Calculations on SnHf2STe5 (#8) with DFT-PBEsol yield an electronic density of states near the Fermi level (within about 0.4 eV) of 0.545 states/eV per atom.